Calculations on the electron-induced dipolar dissociation of gaseous HfO(OH)2 into HfO(OH)⁺ and OH⁻ with B2GP-PLYP-D3(BJ)//ωB97X-D3(BJ) (remark: not checked against measurements) yield a thermochemical threshold energy at 0 K of 10.65 eV. Calculations on the gas-phase dissociative ionization e⁻ + SbEtCl2 → SbCl2 + C2H5⁺ + 2 e⁻ with ωB97M-V//ωB97X-D3(BJ) (remark: not checked against measurements) yield a thermochemical threshold energy at 0 K of 10.39 eV. Calculations on the gas-phase dissociative electron attachment e⁻ + Mo(O)MeCl → MoOCl + CH3⁻ with CCSD(T)//ωB97X-D3(BJ) (remark: not checked against measurements; some of this molecule's thresholds have a large triples correction) yield a thermochemical threshold energy at 0 K of 2.71 eV. With B2GP-PLYP-D3(BJ)//ωB97X-D3(BJ), we obtain for the dissociative attachment process e + WCl5(OH) → Cl⁻ + WCl4(OH) in the gas phase (remark: not checked against measurements) a thermochemical threshold energy at 0 K of -1.22 eV. Calculations on the gas-phase ion-pair dissociation e⁻ + RhCl4 → RhCl3⁺ + Cl⁻ + e⁻ with CCSD(T)//ωB97X-D3(BJ) (remark: not checked against measurements; a ground state's spin is unsure) yield a thermochemical threshold energy at 0 K of 8.39 eV. With ωB97M-V//ωB97X-D3(BJ), we obtain for the dissociative attachment process e + GaH(OH) → H⁻ + Ga(OH) in the gas phase (remark: not checked against measurements) a thermochemical threshold energy at 0 K of 0.23 eV. With CCSD(T)//ωB97X-D3(BJ), we obtain for the gas-phase dissociative electron attachment e⁻ + ClCN → CN + Cl⁻ (parent molecule: cyanogen chloride) (remark: not checked against measurements) a thermochemical threshold energy at 0 K of 0.78 eV. With B2GP-PLYP-D3(BJ)//ωB97X-D3(BJ), we obtain for the gas-phase dissociative electron attachment e⁻ + Hf(NMe2)2 → Hf(NMe2) + NMe2⁻ (remark: not checked against measurements) a thermochemical threshold energy at 0 K of 3.55 eV. Calculations on the gas-phase ion-pair formation e⁻ + CH2NMe2 → NMe2⁺ + CH2⁻ + e⁻ (parent molecule: dimethylaminomethyl radical) with PBE0-D3(BJ)//ωB97X-D3(BJ) (remark: not checked against measurements; a ground state's spin is unsure; the ion is taken intact, though it has a lower isomer) yield a thermochemical threshold energy at 0 K of 12.21 eV. Calculations on the gas-phase dissociative ionization e⁻ + MoO(Me-amd)2 → Mo(Me-amd)2 + O⁺ + 2 e⁻ (Me-amd: N,N'-dimethylacetamidinato) with r2SCAN-D4//ωB97X-D3(BJ) (remark: not checked against measurements) yield a thermochemical threshold energy at 0 K of 20.76 eV. Calculations on the gas-phase dissociative electron attachment e⁻ + GeMeI → GeMe⁻ + I with CCSD(T)//ωB97X-D3(BJ) (remark: not checked against measurements) yield a thermochemical threshold energy at 0 K of 2.00 eV. Calculations on the gas-phase dissociative electron attachment e⁻ + ClF5 → ClF4 + F⁻ with r2SCAN-D4//ωB97X-D3(BJ) (remark: not checked against measurements) yield a thermochemical threshold energy at 0 K of -1.57 eV. With PBE0-D3(BJ)//ωB97X-D3(BJ), we obtain for the gas-phase dissociative ionization e⁻ + AlMe(iBu) → Al(iBu)⁺ + CH3 + 2 e⁻ (remark: not checked against measurements) a thermochemical threshold energy at 0 K of 9.07 eV. Calculations on the gas-phase ion-pair formation e⁻ + Ru(EtCp)Et(CO)2 → RuEt(CO)2⁺ + EtCp⁻ + e⁻ with ωB97M-V//ωB97X-D3(BJ) (remark: not checked against measurements) yield a thermochemical threshold energy at 0 K of 9.07 eV. With ωB97M-V//ωB97X-D3(BJ), we obtain for the gas-phase ion-pair dissociation e⁻ + BH(NH3) → B(NH3)⁺ + H⁻ + e⁻ (remark: not checked against measurements; a ground state's spin is unsure) a thermochemical threshold energy at 0 K of 8.68 eV. With r2SCAN-D4//ωB97X-D3(BJ), we obtain for the gas-phase dissociative ionization e⁻ + V(vinyl)Cl3 → V(vinyl)Cl2 + Cl⁺ + 2 e⁻ (remark: not checked against measurements) a thermochemical threshold energy at 0 K of 16.60 eV.